Computed values

| compound | space group | system | theory | quadrupole coupling constant e²qQ/h of ⁷⁵As [MHz] | net spin within the atom's Voronoi cell [electrons] |
|---|---|---|---|---|---|
| zincblende gallium(III) arsenide | F-43m | substitutional W impurity at the Ga site, charge +1, spin 1, about Td symmetry, nucleus: As with 4 Ga at 2.45 to 2.46 Å, 6.18 Å from the atom with the most spin, mean of 12 alike | PBEsol on HSE06 geometries | 11.8 | 0.004 |